Simulation summary

Crystal, System, Theory, Remark, Result
a free-standing (100) film of 8 cation layers cut from polar orthorhombic (Pca21) ZrO2, "polar axis c, with 2 × (O replaced by 2 F) on each face per 26 Å² cell", HSE06 on r2SCAN+rVV10 geometries, not checked against measurements; the k-mesh can miss a band edge, "electron affinity (from the bulk band edge, mean of both faces) 4.75 eV"
(111)-oriented silicon in which every top surface atom carries one F atom, "etch step (*Si)3SiF + H2O(g) → (*Si)3Si(OH) + HF(g) (H2O replacing F), 1.15 nm² cell", transition-state theory on HSE06-D3(BJ)//r2SCAN+rVV10, r2SCAN+rVV10 missed its lab check on barriers, "log10 of the rate of crossing the barrier in s⁻¹ (from the gas at 1 Torr, per free site, 25 °C) -10.5; log10 of the rate of crossing the barrier in s⁻¹ (from the gas at 1 Torr, per free site, 250 °C) -5.2; log10 of the rate of crossing the barrier in s⁻¹ (from the gas at 1 Torr, per free site, 600 °C) -2.2; log10 of the rate constant of crossing the barrier in s⁻¹ (from the adsorbed state, 25 °C) -3.0"
adsorbed Cu monomer on a pseudomorphic Pd double layer on Mo(110), -, transition-state theory on r2SCAN+rVV10, "not checked against measurements; the adatom is partly embedded, or the surface buckles under it; probably depends on the cell's size; the added element's arrangement is assumed; the prefactor is assumed, and may be tenfold off", rate per path of exchange with a surface atom (25 °C) 0.062 s⁻¹; rate per path of exchange with a surface atom (100 °C) 36 s⁻¹; rate per path of exchange with a surface atom (250 °C) 52000 s⁻¹; rate per path of exchange with a surface atom (400 °C) 2.9e+06 s⁻¹
a-InGaZnO4 at a low density of 5.24 g/cm³, "O atom (bonded to 1 In and 2 Zn; to 1 In, 2 Ga and 1 Zn without the defect; 2.73 Å from the defect) at an O vacancy (charge 0; the missing O was bonded to 2 In and 2 Zn; nearest metals In at 1.8 Å, In at 2.2 Å, Zn at 2.5 Å and Zn at 2.6 Å)", DFT (r2SCAN), not checked against measurements; a learned potential made the glass; with the core hole its sign may differ, initial-state O 1s binding-energy shift (relative to its element's mean in the defect-free film) -0.28 eV; initial-state O 1s binding-energy shift (relative to the same atom without the defect) -0.25 eV